First-principles data

MACE-MPA-0 (machine-learned potential) predicts that a neutral O vacancy defect (VO) (site 2 of 6) in Mg1 O2 Zn1 in Cm, No. 8 (36-atom cell, from the pure elements) has a formation energy E$_{f}$ of 6.0 eV.

DFT (LDA) predicts that a two-dimensional (2D) nanosheet of Cr1 Ge1 Te3 has a work function Φ of 4.9 eV.

HSE06@PBE gives a (100)-oriented surface of As5 Ga3 In2 in C2, No. 5 (18.5 Å film) a calculated lowest direct band-gap energy E$_{dir}$ of 1.399 eV. As measured, Ga0.6In0.4As (alloy, F-43m) has a band gap of 0.9 eV (polycrystal, direct, n-type, extrapolated to 0 K, optical absorption).

DFT-PBE gives the (11-20) surface of CdZnTe2 in R3m (9.0 Å film) a surface formation energy of 0.2 J/m2.